Simulation summary

TiB<sub>2</sub> [P6/mmm, no. 191], Ta impurity, rich limits set by the pure elements or spontaneous vacancies, ignoring other compounds | r2SCAN (remark: not checked against measurements; may not be converged with the cell's size; this route is in doubt) | Q<sub>int</sub> (equilibrium, Ti-rich, from the most stable site) 14.52 eV | Q<sub>int</sub> (equilibrium, B-rich, from the most stable site) 17.89 eV
TaN [P-62m, no. 189], Ga impurity, rich limits set by the pure elements or spontaneous vacancies, ignoring other compounds | PBEsol on r2SCAN geometries (remark: not checked against measurements; may not be converged with the cell's size; this route is in doubt) | Q<sub>int</sub> (equilibrium, Ta-rich, from the most stable site) 7.56 eV | Q<sub>int</sub> (equilibrium, N-rich, from the most stable site) 10.25 eV
V<sub>2</sub>N [P-31m, no. 162], Ga impurity, rich limits set by the pure elements or spontaneous vacancies, ignoring other compounds | PBEsol on r2SCAN geometries (remark: not checked against measurements) | Q<sub>int</sub> (equilibrium, V-rich, from the most stable site) 3.97 eV | Q<sub>int</sub> (equilibrium, N-rich, from the most stable site) 5.65 eV
TiSi<sub>2</sub> [Cmcm, no. 63], Ga impurity, rich limits set by the pure elements or spontaneous vacancies, ignoring other compounds | r2SCAN (remark: not checked against measurements) | Q<sub>int</sub> (equilibrium, Ti-rich, from the most stable site) 6.15 eV | Q<sub>int</sub> (equilibrium, Si-rich, from the most stable site) 5.45 eV